With DFT-r2SCAN, we obtain for AgCuSnS3 (Cc) a magnetic moment of 0.00 μB/atom. Calculations on Rb2CuTaSe4 (Fddd) with r2SCAN+rVV10 with independent particles and HSE06's gap, where absorption reaches 1 per μm (remark: by direct transitions alone, 0.22 eV above the indirect gap) yield a threshold energy hν for an absorption coefficient of 1 per micron of 3.14 eV. Calculations on K2Rh4P3 (I4/mmm) with DFT-r2SCAN yield a magnetic moment of 0.00 μB/atom. With r2SCAN+rVV10, we obtain for LiSbS2 (P21/m) a formation energy of -0.74 eV atom⁻¹. Calculations on LaIr2Si2 (I4/mmm) with DFT-PBEsol yield an electron-phonon resistivity at room temperature along the direction of highest conductivity of 12.96 μΩ·cm, a ρ_max/ρ_min over crystal directions of 2.59, an electron-phonon resistivity at 77 K in the Ziman approximation of 3.16 μΩ·cm, a temperature coefficient of resistivity (TCR) due to electron-phonon scattering at room temperature of 0.38 % per K, a τ_Drude(300 K) of 13.9 fs and a Drude plasma frequency ωp from PBEsol of 4.01 eV. Calculations on potassium disilicate (R32) with DFT-r2SCAN yield a computed energy gap of 4.98 eV. Calculations on RbSr3BiO6 (R-3c) with DFT-r2SCAN yield a volume of 16.5 Å3/atom. With r2SCAN+D4, we obtain for GaTeCl (P6_3mc) a computed energy gap of 2.06 eV. With r2SCAN+rVV10, we obtain for RaAsS3 (Cmc2_1) a ρ_calc of 4.85 g/cm³, a decomposition energy (negative if stable) of 17 meV per atom and a cohesive energy of the solid of 3.92 eV atom⁻¹. Calculations on La2ThO4F2 (P-3m1) with DFT-r2SCAN yield a formation energy of -4.16 eV atom⁻¹. Calculations on Tl2CaSnTe4 (I-42m) with r2SCAN+rVV10 yield a formation energy of -0.67 eV atom⁻¹. Calculations on CuAl4 (P4/mcc) with DFT-PBE yield a formation energy of 0.00 eV atom⁻¹. Calculations on LiNb2In2 (I4/mmm) with DFT-PBEsol yield a volume of 18.8 Å3/atom. Calculations on TlSbO3 (Fd-3m) with r2SCAN+rVV10 yield a formation energy of -1.38 eV atom⁻¹. Calculations on ScWTcOs (F-43m) with DFT-r2SCAN yield a volume of 15.6 Å3/atom. With PBEsol, from the optical spectrum, we obtain for LuCo2Si2 (I4/mmm) (wavelength: 633, thickness: 10) a Drude plasma frequency of 4.04 eV. With DFT-r2SCAN, we obtain for LuPdAl (P-62m) a formation energy of -0.90 eV atom⁻¹. With harmonic phonons (r2SCAN+U, with PBEsol+U's Born charges), we obtain for Ni3CoO4 (R-3m) a r2SCAN+U frequency of the lowest zone-center optical mode (imaginary reported as negative) of 129 cm-1, a highest Γ-point phonon frequency without LO-TO splitting (r2SCAN+U) of 561 cm-1, a r2SCAN+U frequency of the lowest cell-doubling zone-boundary phonon (imaginary modes listed as negative) of 67 cm-1, a largest imaginary phonon frequency (r2SCAN+U, reported as negative, 0 if none) of 0 cm-1, a maximum phonon frequency ω_max calculated with r²SCAN+U of 570 cm-1 and a r²SCAN+U mean phonon frequency ⟨ω⟩ of 318 cm-1. Calculations on Li2TbIn (Fm-3m) (temperature: 300, doping: 20) with DFT-PBEsol (remark: 4f levels left out) yield an inertial (conductivity) effective mass at room temperature with 10²⁰ electrons/cm³ of 0.31 m_e, a complexity factor Nv*K* at an electron doping level of 10²⁰ cm⁻³ and T = 300 K of 8.7, a conductivity effective mass at a hole concentration of 10²⁰ cm⁻³ and 300 K of 0.42 m_e and a p-type Nv*K* at room temperature and a carrier density of 10²⁰ cm⁻³ of 3.5. Calculations on Au4Cd (I4/m) with r2SCAN, from the optical spectrum yield a Drude plasma frequency of 8.66 eV. Calculations on MgGa2Te4 (I-42m) with DFT-HSE06 yield a computed smallest direct band-gap energy Eg,dir of 1.37 eV. Calculations on CdInGaSe4 (I-4) with DFT-r2SCAN yield a volume of 27.5 Å3/atom. With r2SCAN+rVV10, we obtain for CsRbCu2O2 (Amm2) a ρ_calc of 4.33 g/cm³ and a cohesive energy of the solid of 3.66 eV atom⁻¹. Calculations on CaCuH (Cmcm) with anisotropic Eliashberg theory in PBEsol yield a critical temperature within the anisotropic Migdal–Eliashberg formalism of 0.2 K.